LDA predicts that tetragonal W-Al compound W2Al3 (I4/mmm, tetragonal) (remark: without LO-TO splitting) has a highest optical phonon frequency at Γ of 365 1/cm.